Calculated properties

crystal & system & functional & remark & result \\
\hline
m-Hf0.5Zr0.5O2 (111) slab in vacuum (P21/c, 5 cation layers) & alternating Hf/Zr layers, coverage of 2 H2O per 49 Å² surface cell on each side & r2SCAN on r2SCAN+rVV10 geometries & not checked against measurements; sensitive to the arrangement of H & abs(E_vac(top face) − E_vac(bottom face)) 0.04 eV \\
elementary step CCCC* → 2C2* on NiAl(110) (Al/Ni-terminated) & - & r2SCAN+rVV10//rev-vdW-DF2 & not checked against measurements & reaction energy with each species adsorbed separately -0.77 eV \\
uncovered AlN(10-10) substrate & recoil ejection of N from the surface, kick 25° from the outward normal at a random open azimuth to the N atom, which has 3 N-Al bonds to the surface and is outermost, 0.93 nm² cell at 0 K, one trajectory after a recoil of 10.47 eV & r2SCAN molecular dynamics & - & attractive force drawing N back to the surface after 5.4 fs 4.55 eV/Å; attractive force drawing N back to the surface after 10.84 fs 5.89 eV/Å; attractive force drawing N back to the surface after 18.17 fs 1.84 eV/Å; attractive force drawing N back to the surface after 27.54 fs 1.40 eV/Å; attractive force drawing N back to the surface after 38.91 fs 0.74 eV/Å; attractive force drawing N back to the surface after 54.6 fs 0.31 eV/Å \\
amorphous TiO2 surface with an OH density of 4.1 nm⁻² & reaction [C4H9S]* + Ru(EtCp)2 → EtCp* + [C4H9S]Ru(EtCp) (Ru(EtCp)2 = bis(ethylcyclopentadienyl)ruthenium) at a full inhibitor layer of butanethiol (bound by BuSH + OH* → C4H9S* + H2O; 2.7 per nm²), at a gas pressure of 10 Pa, in a 1.46 nm² simulation cell & transition-state theory on optB88-vdW//r2SCAN+rVV10 & not checked against measurements; from a constrained structure, not a true saddle; one patch of a glass that a learned potential made; the constraint may raise the top; the products lie above the transition state; with estimated vibrations & Arrhenius activation energy E_a with the adsorbed state as initial state, T = 250 °C 1.92 eV; lg(k/s⁻¹) for the reaction starting from the adsorbed state, 250 °C -5.7; log10 of the reaction probability at 250 °C -15.3 \\
isolated neutral Y–Ba diatomic system & lowest state found, referenced to the free atoms & scalar-relativistic Hartree-Fock & not checked against measurements & interaction potential at an internuclear distance of 0.8 Å 644.9 eV; interaction potential at an internuclear distance of 0.9 Å 420.9 eV; interaction potential at an internuclear distance of 1 Å 285.8 eV; interaction potential at an internuclear distance of 1.1 Å 198.5 eV; interaction potential at an internuclear distance of 1.2 Å 139.8 eV; interaction potential at an internuclear distance of 1.3 Å 98.27 eV \\
tetragonal (P42/nmc) ZrO2 with Sc on 6.25% of the cation sites, compensating vacancies on 1.56% of the O sites and uncompensated vacancies on 3.12% of the O sites & stress-free, one quasi-random Zr30Sc2O61 cell & r2SCAN & not checked against measurements & shortest pseudocubic lattice parameter 5.085 angstrom; length of the middle pseudocubic axis 5.086 angstrom; max(a_pc, b_pc, c_pc) 5.192 angstrom \\
InAs (indium monoarsenide) & substitutional Bi on the As site & HSE06 & this method missed its lab check & stable dopant charge state q (the only one) 0.00 e \\
the gas-phase reaction TeMe(NCO) → TeMe + NCO & - & r2SCAN-D4//PBE0-D3(BJ) & not checked against measurements; spin-orbit coupling is treated only roughly & bond dissociation enthalpy at 298 K 240.7 kJ mol⁻¹ \\